- germanium-I, complex of O at an interstitial site and a substitutional C atom (O_{i}–C_{Ge}), at the experimental lattice constant, q = 0, point group Cs: RPBE mean distance from O to 2 Ge neighbours (for the defect's O, 64-site cell, one k-point) 1.792 Å, mean distance from C to 4 Ge neighbours (for the defect's C, 64-site cell, one k-point) 2.079 Å